Simulation summary

[rev-vdW-DF2] As2S2Se in R-3m: formation energy per atom = -0.17 eV per atom
[r2SCAN+rVV10] AlMn₂Pd₉ in P3̄m1, No. 164: formation energy per atom = -0.45 eV per atom
[PET-OMat-S (machine-learned potential)] C₆NbTa₅ in P3̄m1, No. 164: formation energy per atom = -0.62 eV per atom
[r2SCAN+D3(BJ)] CLa₅ in R3̄m, No. 166: formation energy per atom = -0.11 eV per atom
[BEEF-vdW] Cr₂GaInO₆ in Pm, No. 6: formation energy per atom = -1.76 eV per atom
[SevenNet-l3i5 (machine-learned potential)] VSiW in I4mm: formation energy per atom = -0.31 eV per atom
[hybrid DFT (HSE06)] L10 PtV (remark: doubtful: it includes the strain energy of another functional's geometry): formation energy per atom = -0.68 eV per atom
[DFT-PBEsol] La6MnZnN2 in I4/mmm: formation energy per atom = -0.54 eV per atom